r2SCAN+rVV10 gives Ba3PCl3 (Pm-3m) a formation energy of -2.38 eV/atom.
HSEsol gives GeHfS4 (Pnma, no. 62) a volume of 27.5 Å³/atom.
phonons at Γ and the response to a field (r2SCAN+rVV10) gives AuNa2Sb (Cmcm, no. 63) (temperature: 600, carriers: electrons, doping: 19) a static permittivity, as AMSET was given it of 20.8 and a polar phonon's effective energy of 17 meV.
HSE06 predicts that Ga4In3Sb3Te6 (F222, no. 22) has a formation energy of -0.34 eV/atom.